| Formula | Space group | Case | Functional | RPBE E_ad(OOH) [eV] |
|---|---|---|---|---|
| Pt2Te3 (platinum telluride) | R-3c, no. 167 | (0001) face, slab: large | RPBE | 4.13 |